At the r²SCAN level, Zr2FeCo intermetallic in P4/mmm shows an ωp of 5.06 eV, a root mean square (RMS) electron velocity on the Fermi surface of 5.63 ×10⁵ m/s, a resistivity–mean free path product (ρλ) of 11.2 ×10⁻¹⁶ Ω m², a smallest intraband plasma frequency of 5.03 eV, a maximum plasma energy ħω_p of 5.13 eV and a product of resistivity and electron mean free path along the most favourable axis of 10.9 ×10⁻¹⁶ Ω m². According to r²SCAN, Fe2Ni5Ir2 intermetallic in C2/m has an ωp of 4.43 eV, a root mean square (RMS) electron velocity on the Fermi surface of 3.22 ×10⁵ m/s, a resistivity–mean free path product (ρλ) of 9.78 ×10⁻¹⁶ Ω m², a smallest intraband plasma frequency of 3.16 eV, a maximum plasma energy ħω_p of 5.54 eV and a product of resistivity and electron mean free path along the most favourable axis of 5.84 ×10⁻¹⁶ Ω m². According to r²SCAN, BaNiSe2 (barium nickel selenide) in P4/nmm has an ωp of 1.48 eV, a root mean square (RMS) electron velocity on the Fermi surface of 2.85 ×10⁵ m/s, a resistivity–mean free path product (ρλ) of 69.6 ×10⁻¹⁶ Ω m², a smallest intraband plasma frequency of 0.50 eV, a maximum plasma energy ħω_p of 1.78 eV and a product of resistivity and electron mean free path along the most favourable axis of 49.2 ×10⁻¹⁶ Ω m². According to r²SCAN, Sr2Pd6SiSb in C2/m has an ωp of 2.95 eV, a root mean square (RMS) electron velocity on the Fermi surface of 4.25 ×10⁵ m/s, a resistivity–mean free path product (ρλ) of 26.0 ×10⁻¹⁶ Ω m², a smallest intraband plasma frequency of 2.34 eV, a maximum plasma energy ħω_p of 3.33 eV and a product of resistivity and electron mean free path along the most favourable axis of 20.9 ×10⁻¹⁶ Ω m². According to r²SCAN, Mg3Pt12Cu in P4/mmm has an ωp of 5.43 eV, a root mean square (RMS) electron velocity on the Fermi surface of 4.41 ×10⁵ m/s, a resistivity–mean free path product (ρλ) of 8.29 ×10⁻¹⁶ Ω m², a smallest intraband plasma frequency of 5.13 eV, a maximum plasma energy ħω_p of 5.57 eV and a product of resistivity and electron mean free path along the most favourable axis of 7.84 ×10⁻¹⁶ Ω m². According to r²SCAN, TlCrOsO6 (thallium chromium osmium oxide) in P312 has an ωp of 0.98 eV, a root mean square (RMS) electron velocity on the Fermi surface of 1.15 ×10⁵ m/s, a resistivity–mean free path product (ρλ) of 67.1 ×10⁻¹⁶ Ω m², a smallest intraband plasma frequency of 0.96 eV, a maximum plasma energy ħω_p of 1.00 eV and a product of resistivity and electron mean free path along the most favourable axis of 65.7 ×10⁻¹⁶ Ω m². At the r²SCAN level, Sc4MoAl3 in I4/mmm shows an ωp of 2.69 eV, a root mean square (RMS) electron velocity on the Fermi surface of 3.71 ×10⁵ m/s, a resistivity–mean free path product (ρλ) of 26.2 ×10⁻¹⁶ Ω m², a smallest intraband plasma frequency of 2.68 eV, a maximum plasma energy ħω_p of 2.70 eV and a product of resistivity and electron mean free path along the most favourable axis of 25.8 ×10⁻¹⁶ Ω m². At the r2SCAN+U level, BiCuNiO4 (bismuth copper nickel oxide) in Imma shows an ωp of 0.47 eV, a root mean square (RMS) electron velocity on the Fermi surface of 1.30 ×10⁵ m/s, a resistivity–mean free path product (ρλ) of 384 ×10⁻¹⁶ Ω m², a smallest intraband plasma frequency of 0.32 eV, a maximum plasma energy ħω_p of 0.56 eV and a product of resistivity and electron mean free path along the most favourable axis of 313 ×10⁻¹⁶ Ω m². At the r2SCAN+rVV10 level, SrY6Te8 (strontium yttrium telluride) in Fm-3m shows an ωp of 3.75 eV, a root mean square (RMS) electron velocity on the Fermi surface of 7.08 ×10⁵ m/s and a resistivity–mean free path product (ρλ) of 26.6 ×10⁻¹⁶ Ω m². At the r²SCAN level, NaCuMnSe2S in Cmcm shows an ωp of 2.40 eV, a root mean square (RMS) electron velocity on the Fermi surface of 3.72 ×10⁵ m/s, a resistivity–mean free path product (ρλ) of 33.3 ×10⁻¹⁶ Ω m², a smallest intraband plasma frequency of 1.62 eV, a maximum plasma energy ħω_p of 2.95 eV and a product of resistivity and electron mean free path along the most favourable axis of 22.6 ×10⁻¹⁶ Ω m². According to r²SCAN, MgGa5Al intermetallic in P4/mmm has an ωp of 8.54 eV, a root mean square (RMS) electron velocity on the Fermi surface of 12.3 ×10⁵ m/s, a resistivity–mean free path product (ρλ) of 8.66 ×10⁻¹⁶ Ω m², a smallest intraband plasma frequency of 8.29 eV, a maximum plasma energy ħω_p of 8.66 eV and a product of resistivity and electron mean free path along the most favourable axis of 8.41 ×10⁻¹⁶ Ω m². According to r²SCAN, Sr3LaB24 (strontium lanthanum boride) in Cmmm has an ωp of 3.10 eV, a root mean square (RMS) electron velocity on the Fermi surface of 8.55 ×10⁵ m/s, a resistivity–mean free path product (ρλ) of 44.3 ×10⁻¹⁶ Ω m², a smallest intraband plasma frequency of 2.35 eV, a maximum plasma energy ħω_p of 3.44 eV and a product of resistivity and electron mean free path along the most favourable axis of 35.9 ×10⁻¹⁶ Ω m². At the r²SCAN level, Mn2RhAu intermetallic in Pmmm shows an ωp of 2.77 eV, a root mean square (RMS) electron velocity on the Fermi surface of 5.99 ×10⁵ m/s, a resistivity–mean free path product (ρλ) of 40.8 ×10⁻¹⁶ Ω m², a smallest intraband plasma frequency of 2.76 eV, a maximum plasma energy ħω_p of 2.79 eV and a product of resistivity and electron mean free path along the most favourable axis of 40.1 ×10⁻¹⁶ Ω m². At the r²SCAN level, Zr6PtSn2 intermetallic in P-62m shows an ωp of 3.64 eV, a root mean square (RMS) electron velocity on the Fermi surface of 3.83 ×10⁵ m/s, a resistivity–mean free path product (ρλ) of 14.5 ×10⁻¹⁶ Ω m², a smallest intraband plasma frequency of 2.18 eV, a maximum plasma energy ħω_p of 5.50 eV and a product of resistivity and electron mean free path along the most favourable axis of 6.53 ×10⁻¹⁶ Ω m². According to r²SCAN, Fe2CoAl in Immm has an ωp of 6.01 eV, a root mean square (RMS) electron velocity on the Fermi surface of 5.38 ×10⁵ m/s, a resistivity–mean free path product (ρλ) of 8.79 ×10⁻¹⁶ Ω m², a smallest intraband plasma frequency of 5.62 eV, a maximum plasma energy ħω_p of 6.34 eV and a product of resistivity and electron mean free path along the most favourable axis of 7.20 ×10⁻¹⁶ Ω m². According to r²SCAN, TaNbMo intermetallic in I4mm has an ωp of 6.85 eV, a root mean square (RMS) electron velocity on the Fermi surface of 5.92 ×10⁵ m/s, a resistivity–mean free path product (ρλ) of 6.86 ×10⁻¹⁶ Ω m², a smallest intraband plasma frequency of 5.39 eV, a maximum plasma energy ħω_p of 7.47 eV and a product of resistivity and electron mean free path along the most favourable axis of 5.77 ×10⁻¹⁶ Ω m². According to r²SCAN, La2Cu4ZnAl3 intermetallic in P-4m2 has an ωp of 4.16 eV, a root mean square (RMS) electron velocity on the Fermi surface of 4.11 ×10⁵ m/s, a resistivity–mean free path product (ρλ) of 13.0 ×10⁻¹⁶ Ω m², a smallest intraband plasma frequency of 3.39 eV, a maximum plasma energy ħω_p of 4.50 eV and a product of resistivity and electron mean free path along the most favourable axis of 11.2 ×10⁻¹⁶ Ω m². According to r²SCAN, AgAu6Zn2 intermetallic in P-62m has an ωp of 6.73 eV, a root mean square (RMS) electron velocity on the Fermi surface of 10.1 ×10⁵ m/s, a resistivity–mean free path product (ρλ) of 12.1 ×10⁻¹⁶ Ω m², a smallest intraband plasma frequency of 6.56 eV, a maximum plasma energy ħω_p of 7.05 eV and a product of resistivity and electron mean free path along the most favourable axis of 9.88 ×10⁻¹⁶ Ω m². At the r²SCAN level, BaAl3Ge2 in C2/m shows an ωp of 2.06 eV, a root mean square (RMS) electron velocity on the Fermi surface of 4.74 ×10⁵ m/s, a resistivity–mean free path product (ρλ) of 61.1 ×10⁻¹⁶ Ω m², a smallest intraband plasma frequency of 1.25 eV, a maximum plasma energy ħω_p of 2.90 eV and a product of resistivity and electron mean free path along the most favourable axis of 35.1 ×10⁻¹⁶ Ω m². According to r²SCAN, Pt12Ga3Sn intermetallic in P4/mmm has an ωp of 2.83 eV, a root mean square (RMS) electron velocity on the Fermi surface of 2.93 ×10⁵ m/s, a resistivity–mean free path product (ρλ) of 19.2 ×10⁻¹⁶ Ω m², a smallest intraband plasma frequency of 2.50 eV, a maximum plasma energy ħω_p of 2.98 eV and a product of resistivity and electron mean free path along the most favourable axis of 17.2 ×10⁻¹⁶ Ω m². According to r2SCAN+rVV10, InPa2Se6 (indium protactinium selenide) in C2/m has an ωp of 0.88 eV, a root mean square (RMS) electron velocity on the Fermi surface of 1.64 ×10⁵ m/s, a resistivity–mean free path product (ρλ) of 106 ×10⁻¹⁶ Ω m², a smallest intraband plasma frequency of 0.07 eV, a maximum plasma energy ħω_p of 1.46 eV and a product of resistivity and electron mean free path along the most favourable axis of 38.1 ×10⁻¹⁶ Ω m². According to r²SCAN, CmRhIr in Imma has an ωp of 3.16 eV, a root mean square (RMS) electron velocity on the Fermi surface of 3.82 ×10⁵ m/s, a resistivity–mean free path product (ρλ) of 20.7 ×10⁻¹⁶ Ω m², a smallest intraband plasma frequency of 3.09 eV, a maximum plasma energy ħω_p of 3.27 eV and a product of resistivity and electron mean free path along the most favourable axis of 19.6 ×10⁻¹⁶ Ω m². According to r2SCAN+rVV10, La6Bi3TeSe2 in C2/m has an ωp of 2.95 eV, a root mean square (RMS) electron velocity on the Fermi surface of 4.89 ×10⁵ m/s, a resistivity–mean free path product (ρλ) of 29.0 ×10⁻¹⁶ Ω m², a smallest intraband plasma frequency of 2.78 eV, a maximum plasma energy ħω_p of 3.19 eV and a product of resistivity and electron mean free path along the most favourable axis of 25.1 ×10⁻¹⁶ Ω m². According to r²SCAN, VCr2Ge in P42/mmc has an ωp of 3.25 eV, a root mean square (RMS) electron velocity on the Fermi surface of 3.27 ×10⁵ m/s, a resistivity–mean free path product (ρλ) of 15.8 ×10⁻¹⁶ Ω m², a smallest intraband plasma frequency of 2.85 eV, a maximum plasma energy ħω_p of 3.93 eV and a product of resistivity and electron mean free path along the most favourable axis of 11.9 ×10⁻¹⁶ Ω m².